DFT results

rhombohedral RuCo (R$\bar{3}$m) by PBEsol (remark: not the ground state) => enthalpy of formation 0.19 eV per atom
Pt6GeSi2 (P-62m) by MACE-MPA-0 (machine-learned potential) => enthalpy of formation -0.51 eV per atom
tetragonal BaPbTi$_{2}$O$_{6}$ (P4/mmm) by MACE-MPA-0 (machine-learned potential) => enthalpy of formation -2.83 eV per atom
L12 AuNi$_{3}$ by WC => enthalpy of formation 0.10 eV per atom
cubic AuPdGa$_{2}$ (Fm$\bar{3}$m) by PBE => enthalpy of formation -0.30 eV per atom
c-BN by LDA => enthalpy of formation -1.61 eV per atom [experimental value: formation enthalpy -266.8 kJ/mol (cubic (c-BN), 298 K, fluorine combustion calorimetry)]
tetragonal RbKFeF$_{4}$ (P4/mmm) by PBE+U => enthalpy of formation -2.85 eV per atom
PbMo5Ge6 (P3m1) by r2SCAN (remark: doubtful: it includes the strain energy of another functional's geometry) => enthalpy of formation 0.38 eV per atom